Calculated properties

BaGe2O5 in No. 64 by perturbation theory (r²SCAN) -> electronic permittivity, as AMSET was given it 3.8
CdAlBiTe in No. 160, temperature: 900, bands: hse06, carriers: electrons, doping: 19 by perturbation theory (r²SCAN) -> electronic permittivity, as AMSET was given it 11.5
Ba2InO3F in No. 129 by perturbation theory (r²SCAN) -> electronic permittivity, as AMSET was given it 3.6
SbSiTe3 in No. 148, temperature: 600, bands: hse06, carriers: electrons, doping: 19 by perturbation theory (r²SCAN) -> electronic permittivity, as AMSET was given it 15.6
Ag2MgSiTe4 in No. 82, temperature: 900, bands: hse06, carriers: holes, doping: 19 by perturbation theory (r²SCAN) -> electronic permittivity, as AMSET was given it 7.9
Mg2CdZn2Se5 in No. 44 by perturbation theory (r²SCAN) -> electronic permittivity, as AMSET was given it 5.4
Ba5In4Te4S7 in Imm2 by perturbation theory (r²SCAN) -> electronic permittivity, as AMSET was given it 5.8
ordered Hg0.5Zn0.5S in No. 160 by perturbation theory (r²SCAN) -> electronic permittivity, as AMSET was given it 7.2